First-principles data

Compound	Symmetry	System	Method	Result
LaAlGe	P63/mmc	Si substituting for Al, 1 in 12	DFT-r2SCAN	length of lattice vector a 4.283 Å; c lattice constant 17.84 Å; average bond length at the dopant site (3 nearest neighbors) 2.476 Å; change in average atomic volume -0.404 %
β-GaSe	P63/mmc	substitutional Al on the Se site (AlSe), 1 in 16	r2SCAN+D3(BJ)	length of lattice vector a 3.783 Å; c lattice constant 15.85 Å; average bond length at the dopant site (3 nearest neighbors) 2.442 Å; change in average atomic volume -0.121 %
ordered W0.25Mo0.75C	Pmn21	-	DFT-r2SCAN	length of lattice vector a 2.911 Å; lattice parameter b 11.29 Å; c lattice constant 5.043 Å; density 10.41 g/cm^3; avg. NN distance rNN 2.192 Å; minimum distance between any two atoms 2.189 Å
Ba3In2O4S2	I4/mmm	-	DFT-HSE06	length of lattice vector a 4.305 Å; c lattice constant 23.78 Å; density 5.799 g/cm^3; avg. NN distance rNN 2.453 Å; minimum distance between any two atoms 2.187 Å